First-principles data

| Crystal | Symmetry | System | Theory | Remark | Result |
|---|---|---|---|---|---|
| Ti2AlC | P6_3/mmc | Pt dopant on an Al site | PBEsol on r2SCAN geometries | not checked against measurements | defect formation energy of dissolved Pt, chemical potentials fixed by bulk Pt and bulk Al -0.13 eV |
| AlSb:Sn (F-43m, N_Sn = 5.4×10²⁰ cm⁻³, 3.12% of Al sites) | - | periodic dopant array, charge state q = 0, cell fixed to the undoped r2SCAN+rVV10 lattice, no SOC | HSE06 on r2SCAN geometries | not checked against measurements | valence-band shift ΔE_v relative to the undoped crystal, aligned at the host cores -0.018 eV; Bloch spectral weight of the VB edge 99 %; atom-projected weight of Sn at the valence band edge E_V 0.9 %; VB edge exchange splitting (minority spin minus majority spin) 0.011 eV |
| complex of one oxygen vacancy and 2 hydrogen atoms near the interface of Al2O3 on GaN(0001) | - | interface 1, GaN (0001) (Ga face)/amorphous Al2O3, d = 2.7 Å into the Al2O3 | HISS | one site in one model; the same calculation in HSE06 missed its lab check | +2/0 trap level above the GaN valence band edge 2.80 eV |
| aqueous cleavage of the Ge-S bond of Ge(OH)3-SGeH3 (a cluster model of sulfur-passivated germanium) by HF | - | explicit solvation by 3 further H2O, 1 mol dm⁻³ etchant, by an associative mechanism | ωB97M-V/SMD//B3LYP-D4 | this method missed its lab check | relative electronic energy of TS1 (Ge–F formation and H transfer, separated reactants set to zero) -11.3 kJ mol⁻¹; ΔE_elec of the first intermediate (adduct) vs. separated reactants -40.8 kJ mol⁻¹; relative electronic energy of TS2 (H transfer, separated reactants as zero) 13.4 kJ mol⁻¹; electronic energy change on forming the second intermediate (an adduct) from the isolated reactants 3.8 kJ mol⁻¹ |